First-principles data

r2SCAN+rVV10 gives cubic BaSe(100) on orthorhombic La3TaO7(100) a W_sep of 0.76 J m⁻², a shortest interatomic distance across the interface of 2.50 angstrom and an interface dipole Δ of 2.11 eV.
r2SCAN+rVV10 predicts that a film of Os(0001) on W-terminated WC(0001) has a W_sep of 6.19 J m⁻², a work of adhesion W_ad (at most 2γ_metal) of 6.19 J m⁻², a contact angle θ of 46 deg and an equilibrium interfacial distance d_0 of 2.27 angstrom.
r2SCAN+rVV10 gives tetragonal AlInP2(100) [zincblende (110)] on trigonal SrMg2As2(0001) a W_sep of 0.91 J m⁻², a shortest interatomic distance across the interface of 2.47 angstrom and an interface dipole Δ of 1.24 eV.
r2SCAN+rVV10 predicts that F-43m NiMnSb(111) on Fm-3m BaF2(111) (remark: this method failed a lab check: work of separation) has a W_sep of 0.99 J m⁻².
r2SCAN+rVV10 gives tetragonal Ga2AsP(100) [zincblende (110)] on cubic GaP(110) a W_sep of 2.13 J m⁻², a shortest interatomic distance across the interface of 2.34 angstrom and an interface dipole Δ of -0.03 eV.
r2SCAN+rVV10 gives Cmcm TiSi2(021) on Pnma HfSi(110) a W_sep of 2.70 J m⁻², a shortest interatomic distance across the interface of 2.30 angstrom and a contact potential difference Φ(TiSi2) − Φ(HfSi) of 0.84 eV.
r2SCAN+rVV10 predicts that a film of Cd(0001) on C-terminated MoC(0001) has a W_sep of 2.01 J m⁻², a work of adhesion W_ad (at most 2γ_metal) of 0.92 J m⁻², a contact angle θ of 0 deg and an equilibrium interfacial distance d_0 of 2.02 angstrom.
r2SCAN+rVV10 predicts that B2 NdZn(110) on TiO2(101) (I4_1/amd) (remark: this method failed a lab check: work of separation) has a W_sep of 2.06 J m⁻².
r2SCAN+rVV10 predicts that two-layer WAg2S4 (remark: this method failed a lab check: work of separation) has a work of separation W_sep of 0.221 J m⁻².
r2SCAN+rVV10 predicts that cubic NbO(100) on orthorhombic Zn2SnO4(001) [spinel (100)] (remark: this method failed a lab check: work of separation) has a W_sep of 3.34 J m⁻².
r2SCAN+rVV10 predicts that a film of Cd(0001) on TiSi-terminated Ti5Si3(0001) has a W_sep of 1.76 J m⁻², a work of adhesion W_ad (at most 2γ_metal) of 0.92 J m⁻², a contact angle θ of 0 deg and an equilibrium interfacial distance d_0 of 2.65 angstrom.
r2SCAN+rVV10 predicts that P63/mmc BN(0001) on P-3m1 BaMg2Sb2(0001) has a W_sep of 0.39 J m⁻², a shortest interatomic distance across the interface of 2.62 angstrom and an interface dipole Δ of -1.19 eV.